DFT results

At the r²SCAN level, Na2Sc2RuO6 in C2/m, monoclinic shows a magnetic moment per atom of 0.00 μ_B/atom.